Relaxed structures from a DFT study of the aqueous cleavage of the Si-N bond of Si(OH)2F-NHSiH3 (a cluster model of silicon nitride) by HF; 3 further explicit waters

They can include metastable forms and fragments. Learned potentials proposed many of the starting structures.

An intermediate (2 F, 13 H, 1 N, 5 O and 2 Si atoms, singlet), relaxed in B3LYP-D4 in a continuum of water:
23
pbc="F F F"
O 1.191 0.829 0.108
Si -0.477 0.945 0.219
O -0.6 -0.628 -0.789
F -0.404 2.417 1.066
N -1.405 0.209 1.458
Si -1.85 0.901 2.982
F -1.183 1.678 -1.065
O 0.618 -2.738 0.203
O 2.571 0.372 -2.239
O 0.225 -0.528 -3.258
H 1.661 1.534 0.579
H -0.336 -0.574 -1.766
H -1.744 -0.737 1.293
H -2.589 -0.151 3.729
H -2.737 2.084 2.853
H -0.673 1.306 3.793
H -0.141 -1.436 -0.402
H 0.108 -3.154 0.917
H 1.457 -2.48 0.618
H 2.145 0.509 -1.359
H 3.22 -0.335 -2.101
H 1.134 -0.191 -3.047
H -0.192 0.167 -3.791
